{"compound": "InNiSn", "space_group": "No. 131", "method": "HSE", "min. optical phonon freq. at Γ (imag. as negative) [cm-1]": 28.33}
{"compound": "In5As4Sb", "space_group": "R3m", "system": "at 2 GPa", "method": "r²SCAN", "min. optical phonon freq. at Γ (imag. as negative) [cm-1]": 27.31}
{"compound": "ZnIr2Ga", "space_group": "No. 225", "method": "GGA-PBEsol", "min. optical phonon freq. at Γ (imag. as negative) [cm-1]": 137.3}
{"compound": "normal spinel MgAl2O4", "system": "-0.8% biaxial strain in the (111) plane", "method": "GGA-PBEsol", "min. optical phonon freq. at Γ (imag. as negative) [cm-1]": 250.9, "average lattice thermal conductivity at room temperature [W/(m·K)]": 36.57, "lattice thermal conductivity perpendicular to the c axis at room temperature [W/(m·K)]": 36.32, "c-axis lattice thermal conductivity at room temperature [W/(m·K)]": 37.06, "Tr(κL)/3 at room temperature with zero isotopic mass variance [W/(m·K)]": 37.01, "expt.": "unstrained MgAl2O4 (Fd-3m): thermal conductivity 15 W/(m K) (ceramic); unstrained MgAl2O4 (spinel, Fd-3m): thermal conductivity 15.1 W/(m K) (ceramic), thermal conductivity 0.15 W/(cm K) (single crystal, 298 K)"}
{"compound": "CdGeAsSb", "space_group": "Cc", "system": "+1% biaxial strain in the (100) plane", "method": "GGA-PBEsol", "min. optical phonon freq. at Γ (imag. as negative) [cm-1]": 37.01}
{"compound": "HfZr2N", "space_group": "No. 5", "system": "-0.5% uniaxial strain along [100]", "method": "MACE-MPA-0 (machine-learned potential)", "min. optical phonon freq. at Γ (imag. as negative) [cm-1]": 76.85}
{"compound": "TiMoSi2", "space_group": "No. 12", "method": "PET-MAD-S 1.6 (machine-learned potential)", "min. optical phonon freq. at Γ (imag. as negative) [cm-1]": -138.1}
{"compound": "MnNbAl", "space_group": "No. 194", "method": "SevenNet-l3i5 (machine-learned potential)", "min. optical phonon freq. at Γ (imag. as negative) [cm-1]": 64.12}
{"compound": "Na2InRhCl6", "space_group": "No. 146", "method": "HSE", "min. optical phonon freq. at Γ (imag. as negative) [cm-1]": 70.63}
{"compound": "wurtzite InAs", "space_group": "P63mc", "system": "+1.6% uniaxial strain along [0001], other dimensions held", "method": "rev-vdW-DF2", "min. optical phonon freq. at Γ (imag. as negative) [cm-1]": 47.77}
{"compound": "Sn9C", "space_group": "No. 160", "method": "SevenNet-l3i5 (machine-learned potential)", "min. optical phonon freq. at Γ (imag. as negative) [cm-1]": 18.21}
{"compound": "MnZnSn2O6", "space_group": "R3", "method": "rigid-ion Morse (force field)", "min. optical phonon freq. at Γ (imag. as negative) [cm-1]": 132.6}
{"compound": "BaS2", "space_group": "No. 71", "method": "GGA-PBEsol", "min. optical phonon freq. at Γ (imag. as negative) [cm-1]": 96.50}
{"compound": "Si2Sb2TeSe5", "space_group": "P1", "system": "at 2 GPa", "method": "rVV10", "min. optical phonon freq. at Γ (imag. as negative) [cm-1]": 38.60}
{"compound": "Co2HfSi2", "space_group": "No. 139", "system": "+2.4% shear strain between [100] and [001]", "method": "HSE", "min. optical phonon freq. at Γ (imag. as negative) [cm-1]": 136.1}
{"compound": "Ag3Bi", "space_group": "No. 59", "system": "on the lattice of Ag3Sb", "method": "r²SCAN", "min. optical phonon freq. at Γ (imag. as negative) [cm-1]": 48.42}
{"compound": "Sr2Au3Ga", "space_group": "No. 25", "method": "r²SCAN", "min. optical phonon freq. at Γ (imag. as negative) [cm-1]": 48.64}
{"compound": "Ca2Sn2SbP", "space_group": "No. 99", "method": "GGA-PBEsol", "min. optical phonon freq. at Γ (imag. as negative) [cm-1]": 21.72, "ab-plane electron-phonon resistivity at room temperature [μΩ cm]": 22.52, "ρph(300 K) along c [μΩ cm]": 156.9, "electron-phonon coupling strength λ": 0.431, "conduction-electron mean free path at room temperature [nm]": 8.733}
{"compound": "In4PAsSb2", "space_group": "No. 25", "system": "+1% biaxial strain in the (001) plane, other dimensions held", "method": "PET-OMat-S+D3(BJ) (machine-learned potential)", "min. optical phonon freq. at Γ (imag. as negative) [cm-1]": 31.18}
{"compound": "GaB3P3Sb", "space_group": "No. 8", "method": "PET-OMat-S (machine-learned potential)", "min. optical phonon freq. at Γ (imag. as negative) [cm-1]": 92.16}
{"compound": "Na2TiCrS4", "space_group": "No. 10", "method": "GGA-PBEsol", "remark": "doubtful", "min. optical phonon freq. at Γ (imag. as negative) [cm-1]": 70.37}
{"compound": "CdCN2", "space_group": "R-3m", "system": "+3.6% shear strain between [11-20] and [1-100]", "method": "GGA-PBEsol", "min. optical phonon freq. at Γ (imag. as negative) [cm-1]": 182.2, "orientationally averaged electronic relative permittivity εr,∞": 4.566, "directionally averaged long-wavelength refractive index": 2.137}
{"compound": "Cd5S3Te2", "space_group": "R3m", "method": "PET-OMAD-S (machine-learned potential)", "min. optical phonon freq. at Γ (imag. as negative) [cm-1]": 21.76, "average lattice thermal conductivity at room temperature [W/(m·K)]": 2.493, "lattice thermal conductivity perpendicular to the c axis at room temperature [W/(m·K)]": 2.777, "Tr(κL)/3 at room temperature with zero isotopic mass variance [W/(m·K)]": 2.533}
{"compound": "GaAl4P4Bi", "space_group": "R3m", "method": "GGA-PBEsol", "min. optical phonon freq. at Γ (imag. as negative) [cm-1]": 31.49}
{"compound": "rhombohedral BiFeO3", "space_group": "R3c", "method": "PBEsol0", "min. optical phonon freq. at Γ (imag. as negative) [cm-1]": 82.25}
{"compound": "Ag4IClBr2", "space_group": "No. 82", "method": "GGA-PBEsol", "min. optical phonon freq. at Γ (imag. as negative) [cm-1]": 20.00}
{"compound": "Hf4N", "space_group": "No. 221", "method": "HSE", "min. optical phonon freq. at Γ (imag. as negative) [cm-1]": 84.07}
{"compound": "ZnCoP2O7", "space_group": "No. 1", "method": "GGA-PBEsol", "min. optical phonon freq. at Γ (imag. as negative) [cm-1]": 92.06}
{"compound": "MoSiGe", "space_group": "No. 153", "system": "+1.5% biaxial strain in the (0001) plane", "method": "rev-vdW-DF2", "min. optical phonon freq. at Γ (imag. as negative) [cm-1]": 138.2}
{"compound": "YAgTe2", "space_group": "No. 10", "method": "r²SCAN", "min. optical phonon freq. at Γ (imag. as negative) [cm-1]": 35.88, "orientationally averaged electronic relative permittivity εr,∞": 8.683, "directionally averaged long-wavelength refractive index": 2.947}
{"compound": "MgHgBeS3", "space_group": "No. 44", "method": "r²SCAN", "min. optical phonon freq. at Γ (imag. as negative) [cm-1]": 34.81}
{"compound": "Ti2PtPdIn2", "space_group": "No. 187", "method": "MACE-MPA-0 (machine-learned potential)", "min. optical phonon freq. at Γ (imag. as negative) [cm-1]": 23.94}